DFT results

Formula & Case & Functional & Mean d(O-W) of the bonds to the surface [Å] & Mean charge of a molecule's largest adsorbed fragment from Bader analysis [e] & Inhibitor-induced change in the dipole moment of the cell, relative to the uninhibited surface, positive if its positive end points away from the surface [e Å] \\
\hline
W(110) (clean surface) & inhibitor layer of butyltrihydroxysilane (bound by Si(nBu)(OH)3 → SiC4H11O3* + ½ H2), 1.48 nm² cell, 0.7 molecules per nm² & r2SCAN+rVV10 & 2.18 & -0.71 & 0.54 \\